Simulation summary

* HfVO4 [P-421m]: PET-OMat-S (machine-learned potential) volume 11 Å³ per atom